{"formula": "Cu5Au", "sg": "C2/m", "xc": "r2SCAN", "density of states within about 0.2 eV of the Fermi level [states/eV per atom]": 0.282}
{"formula": "MgRhCu2", "sg": "I4/mmm", "xc": "PBEsol", "density of states within about 0.2 eV of the Fermi level [states/eV per atom]": 0.553, "mean Fermi velocity [10⁵ m/s]": 4.260, "shear modulus (Hill average) [GPa]": 40.03, "Young's modulus (Hill average) [GPa]": 109.7, "elastic constant C11 [GPa]": 194.9, "elastic constant C12 [GPa]": 87.85}
{"formula": "InSb₂", "sg": "P3̄m1", "xc": "PBEsol", "density of states within about 0.2 eV of the Fermi level [states/eV per atom]": 0.544, "mean Fermi velocity [10⁵ m/s]": 10.03, "Drude plasma energy (mean over directions) [eV]": 8.418, "Drude plasma energy (in the basal plane) [eV]": 8.179, "Drude plasma energy (along c) [eV]": 8.877, "resistivity times mean free path, ρλ (mean over directions) [10⁻¹⁶ Ω m²]": 8.602}
{"formula": "BaZn2As2", "sg": "P4/mmm", "xc": "r2SCAN", "remark": "doubtful", "density of states within about 0.2 eV of the Fermi level [states/eV per atom]": 0.245}
{"formula": "InVO2", "sg": "R-3m", "xc": "HSE06", "density of states within about 0.2 eV of the Fermi level [states/eV per atom]": 0.033, "spin polarisation near the Fermi level [%]": -25.08, "shear modulus (Hill average) [GPa]": 48.26, "Young's modulus (Hill average) [GPa]": 130.7, "elastic constant C11 [GPa]": 196.5, "elastic constant C12 [GPa]": 135.0}
{"formula": "ZnHf₂La", "sg": "P4/mmm", "xc": "AM05", "density of states within about 0.2 eV of the Fermi level [states/eV per atom]": 0.634, "mean Fermi velocity [10⁵ m/s]": 3.414}
{"formula": "SnRu", "sg": "P6₃/mmc", "xc": "WC", "density of states within about 0.2 eV of the Fermi level [states/eV per atom]": 0.781, "mean Fermi velocity [10⁵ m/s]": 4.768}
{"formula": "NbCaBa₂Se₆", "sg": "C2/m", "xc": "HSE06", "density of states within about 0.2 eV of the Fermi level [states/eV per atom]": 0.268}
{"formula": "CoIr₂Ba", "sg": "R3m", "xc": "WC", "density of states within about 0.2 eV of the Fermi level [states/eV per atom]": 0.908, "mean Fermi velocity [10⁵ m/s]": 2.740, "spin polarisation near the Fermi level [%]": -13.59, "largest spin moment on one atom [μB]": 1.499}
{"formula": "ordered Zr₀.₅Ti₀.₅MoN", "sg": "Pm", "xc": "AM05", "density of states within about 0.2 eV of the Fermi level [states/eV per atom]": 0.570}
{"formula": "V2Ir3Al", "sg": "P4/mmm", "xc": "LDA (VWN)", "density of states within about 0.2 eV of the Fermi level [states/eV per atom]": 0.784}
{"formula": "NiAuYGe₂", "sg": "I4̄m2", "case": "lattice parameters set to YCuNiGe₂ values", "xc": "HSE03", "density of states within about 0.2 eV of the Fermi level [states/eV per atom]": 0.295}
{"formula": "AlB₂", "sg": "P6/mmm", "case": "+0.5% axial strain in the [0001] direction", "xc": "HSE06", "density of states within about 0.2 eV of the Fermi level [states/eV per atom]": 0.109, "energy relative to the unstrained cell [meV/atom]": 0.284, "uniaxial stress, positive in tension [GPa]": 2.002}
{"formula": "Ga₆Sr", "sg": "P4/mmm", "xc": "BLYP", "density of states within about 0.2 eV of the Fermi level [states/eV per atom]": 0.346}
{"formula": "PbRu", "sg": "Pm3̄m", "xc": "r2SCAN-L", "remark": "doubtful", "density of states within about 0.2 eV of the Fermi level [states/eV per atom]": 0.295}
{"formula": "ZnCuIrZr", "sg": "I4̄m2", "case": "lattice parameters set to ZrIrPtZn values", "xc": "LDA", "density of states within about 0.2 eV of the Fermi level [states/eV per atom]": 0.577, "mean Fermi velocity [10⁵ m/s]": 3.110}
{"formula": "Pd2AuZn3", "sg": "P4/mmm", "case": "+1.5% biaxial strain in the (001) plane", "xc": "r2SCAN", "density of states within about 0.2 eV of the Fermi level [states/eV per atom]": 0.308, "energy relative to the unstrained cell [meV/atom]": 1.872, "mean in-plane stress, positive in tension [GPa]": 0.764}
{"formula": "InRh₃Mg₂", "sg": "Cmmm", "xc": "BEEF-vdW", "density of states within about 0.2 eV of the Fermi level [states/eV per atom]": 0.436}
{"formula": "Ag₂La₂O₅", "sg": "C2/m", "case": "biaxial ε_∥ = -3%, (100) plane", "xc": "PBEsol", "density of states within about 0.2 eV of the Fermi level [states/eV per atom]": 0.295, "mean in-plane stress, positive in tension [GPa]": -6.867}
{"formula": "rock-salt GaTe", "sg": "Fm3̄m", "xc": "TM", "density of states within about 0.2 eV of the Fermi level [states/eV per atom]": 0.396, "mean Fermi velocity [10⁵ m/s]": 11.44}
{"formula": "InCuNb₄", "sg": "I422", "xc": "SCAN", "density of states within about 0.2 eV of the Fermi level [states/eV per atom]": 0.810}
{"formula": "Nd2Ni2Ga", "sg": "Immm", "xc": "HISS", "density of states within about 0.2 eV of the Fermi level [states/eV per atom]": 0.502, "spin polarisation near the Fermi level [%]": 4.45, "largest spin moment on one atom [μB]": 3.060}
{"formula": "PdNi2AgIn2", "sg": "Cmmm", "xc": "PBEsol+SOC", "density of states within about 0.2 eV of the Fermi level [states/eV per atom]": 0.600}
{"formula": "Nb3Ru4Cu", "sg": "I4/mmm", "xc": "HSE12", "density of states within about 0.2 eV of the Fermi level [states/eV per atom]": 0.145}